Mn at the (11-23)[1-100] symmetric tilt grain boundary in hcp Ru, 1.21 solute atoms per nm² by RPBE (remark: the same calculation in r2SCAN missed its lab check) -> segregation energy at the most stable site, relative to the most stable site in bulk Ru (negative = bound) -0.40 eV